{"formula": "InGaZnO4 in the amorphous state", "case": "O atom (bonded to 1 Ga and 2 Zn; 2.50 Å from the defect) at an O vacancy holding two H (charge 0; as two H on metals; the missing O was bonded to 3 In and 1 Zn; nearest metals In at 1.8 Å, Zn at 2.0 Å, In at 2.2 Å, In at 2.6 Å and Ga at 3.5 Å)", "xc": "r2SCAN", "remark": "such values missed their lab check; a learned potential made the glass; includes a lasting rearrangement of the glass", "¹⁷O quadrupolar coupling constant C_Q [MHz]": 4.30, "EFG tensor asymmetry": 0.52}